DFT results

With r2SCAN+rVV10, we obtain for yttrium-doped o-HfO2 (Pbcn), dopant content 6.25% of cation sites, compensating oxygen-vacancy content 1.56% of oxygen sites (clamped to the polar phase's (001) plane at -3% biaxial strain, in its own lowest orientation, one quasi-random Hf30Y2O63 cell) an ECN of Y of 5.4, a mean bond distance of Y to its bonded neighbours of 2.211 Å, an ECN of Hf of 5.7, a mean bond distance of Hf to its bonded neighbours of 2.064 Å, an ECN of O of 2.9 and a mean bond distance of O to its bonded neighbours of 2.070 Å.